Within ωB97X-D3(BJ), gaseous RuH(iPr-amd)(CO)2 (name: dicarbonyl(N,N'-diisopropylacetamidinato)hydridoruthenium) is found to have a smallest C-Ru-N angle of 103 degrees, a largest C-Ru-N angle of 166 degrees, a smallest H-Ru-N angle of 96 degrees, a largest H-Ru-N angle of 97 degrees and a N-Ru-N angle of 61 degrees.